DFT results

At the r²SCAN level, SrCa<sub>2</sub>S<sub>3</sub> (P-3m1) shows a conduction-band effective mass of 0.42 mₑ. According to r²SCAN, CaSb<sub>2</sub>TiO<sub>6</sub> (R3) (remark: doubtful) has a conduction-band effective mass of 3.35 mₑ. At the DFT-LDA level, SrCa<sub>2</sub>O<sub>3</sub> (P-3m1) shows a conduction-band effective mass of 0.54 mₑ. At the r²SCAN level, MgScIrGe (F-43m) shows a conduction-band effective mass of 0.25 mₑ. At the r²SCAN+D3(BJ) level, NaLi3H4Se4 (C2) shows a conduction-band effective mass of 0.40 mₑ. According to r²SCAN, Cs2RbKH4 (P4/mmm) has a conduction-band effective mass of 0.53 mₑ. According to r²SCAN, Al3B2As5 (Imm2) has a conduction-band effective mass of 0.31 mₑ. According to r²SCAN, SrMg4AsP7 (P1) has a conduction-band effective mass of 0.40 mₑ.